Computed values

Mg2SiO4 (P-3m1, no. 164), niobium incorporated on the silicon sublattice (Nb_Si), substituted fraction x = 1/6; r2SCAN; net spin magnetization integrated over the cell 1 μB
GdNbO4 (C2/c, no. 15), rhenium incorporated on the niobium sublattice (Re_Nb), substituted fraction x = 1/4; LDA+U; net spin magnetization integrated over the cell 30 μB; maximum spin magnetic moment on a single atom 6.876 μB
MgCdSSe (P3m1, no. 156), neutral hydrogen in an interstitial position (H_i), 48-site supercell; r2SCAN (remark: doubtful: the moment doesn't fit the electron count, so bands are partly filled on this k-mesh); net spin magnetization integrated over the cell 0.778 μB; maximum spin magnetic moment on a single atom 0.062 μB
Al6C3N2 (R-3m, no. 166), selenium incorporated on the nitrogen sublattice (Se_N), substituted fraction x = 1/8; r2SCAN+D4 (remark: doubtful); net spin magnetization integrated over the cell 0.125 μB; maximum spin magnetic moment on a single atom 0.004 μB
YSc2InN4 (Imma, no. 74), mercury incorporated on the indium sublattice (Hg_In), substituted fraction x = 1/4; r2SCAN; net spin magnetization integrated over the cell 0.995 μB; maximum spin magnetic moment on a single atom 0.113 μB
Al3B2P3As2 (R3m, no. 160), neutral vacancy on the aluminum sublattice (V_Al) (next to 4 P), 70-site supercell; PBEsol (remark: doubtful); net spin magnetization integrated over the cell 0.500 μB; maximum spin magnetic moment on a single atom 0.060 μB
CsLiMgS2 (I-4m2, no. 119), neutral vacancy on the cesium sublattice (V_Cs), 25-site supercell; r2SCAN+D4; net spin magnetization integrated over the cell 1 μB; maximum spin magnetic moment on a single atom 0.114 μB
NiTeO4 (Imma), neutral Li interstitial, 24-atom cell; TASK (remark: not the ground state; doubtful: the moment doesn't fit the electron count, so bands are partly filled on this k-mesh); net spin magnetization integrated over the cell 8.75 μB; maximum spin magnetic moment on a single atom 1.670 μB
Ba2ZrFeO6 (Fm-3m, no. 225), strontium incorporated on the barium sublattice (Sr_Ba), substituted fraction x = 1/6; HSE06 (remark: doubtful: the run may have ended in a false, metastable or unconverged electronic or spin state); net spin magnetization integrated over the cell 6 μB; maximum spin magnetic moment on a single atom 1.953 μB
In3Ga2As4Sb (R3m, no. 160), germanium incorporated on the gallium sublattice (Ge_Ga) (site 2 of 2), substituted fraction x = 1/8; r2SCAN (remark: doubtful: the moment doesn't fit the electron count, so bands are partly filled on this k-mesh); net spin magnetization integrated over the cell 0.599 μB; maximum spin magnetic moment on a single atom 0.094 μB
Na2PbMnCl6 (R3, no. 146), gold incorporated on the manganese sublattice (Au_Mn), substituted fraction x = 1/4; r2SCAN; net spin magnetization integrated over the cell 16 μB; maximum spin magnetic moment on a single atom 4.567 μB
AuAgF6 (P312, no. 149), neutral vacancy on the fluorine sublattice (V_F), 24-site supercell; r2SCAN; net spin magnetization integrated over the cell 1 μB; maximum spin magnetic moment on a single atom 0.474 μB
BeCd4S5 (I-4, no. 82), phosphorus incorporated on the sulfur sublattice (P_S) (next to 4 Cd), substituted fraction x = 1/15; AM05 (remark: doubtful: the moment doesn't fit the electron count, so bands are partly filled on this k-mesh); net spin magnetization integrated over the cell 0.899 μB; maximum spin magnetic moment on a single atom 0.164 μB
HCrO2 (Cc, no. 9), neutral oxygen interstitial (O_i), 32-site supercell; r2SCAN; net spin magnetization integrated over the cell 0.000 μB; maximum spin magnetic moment on a single atom 2.547 μB
InGaAl2P4 (R3m, no. 160), neutral vacancy on the phosphorus sublattice (V_P) (next to 1 Al and 3 In), 32-site supercell; r2SCAN (remark: doubtful: the moment doesn't fit the electron count, so bands are partly filled on this k-mesh); net spin magnetization integrated over the cell 0.556 μB; maximum spin magnetic moment on a single atom 0.060 μB
Ba2LaRuO6 (P-1, no. 2), phosphorus incorporated on the ruthenium sublattice (P_Ru), substituted fraction x = 1/4; BLYP (remark: not the ground state); net spin magnetization integrated over the cell 9 μB; maximum spin magnetic moment on a single atom 1.863 μB